Simulation summary

1. K2Li2HfSe4 (C2/m): N12-SX calculated minimum direct band gap 1.961 eV
2. GeSiCSn (I212121), N substituting for C, 1 in 8: r2SCAN+rVV10 calculated electronic gap between occupied and empty levels 0.000 eV
3. Ag2GaAl4 (R-3m), substitutional Zn on the Ag site, substituted fraction x = 1/8: PBEsol substitutional energy 0.3 eV
4. MgNiSn2(100) slab (Cmmm), 9.2 Å thick: HSE12s (remark: doubtful) DOS near EF (about ±0.2 eV) 0.443 states/eV per atom